Simulation summary

| Crystal | System | Method | Remark | Zn···O separation of the attacked centre and the leaving atom [Å] | Internuclear distance r between the attacked zinc and the nitrogen of the attacking molecule [Å] | Distance between the N of the molecule and the transferred H [Å] | Separation between the departing oxygen and the hydrogen being transferred [Å] |
|---|---|---|---|---|---|---|---|
| a-ZnSnO3 | reaction Zn-O + NH3 → Zn-NH2 + H-O of one molecule with one Zn-O bond, at one 2.01 Å Zn–O bond chosen for a low-energy transition state, attacked Zn bonded to 4 O, leaving O bonded to 2 Sn and 1 Zn at 98° and 132° to that bond, in the product | r²SCAN+rVV10 | a learned potential made the glass; other bonds change too | 3.64 | 1.98 | 3.15 | 0.98 |
| a-Zn2SiO4 | reaction Zn-O + NH3 → Zn-NH2 + H-O of one molecule with one Zn-O bond, at one 3.35 Å bond picked for a low transition state, with the attacked Zn bonded to 3 O, and the leaving O to 1 Si and 2 Zn at angles of 65°, 113° and 139° to the bond, with the molecule beside it, before it reacts | r²SCAN+rVV10 | a learned potential made the glass; other bonds change too | 3.16 | 2.00 | 1.03 | 2.21 |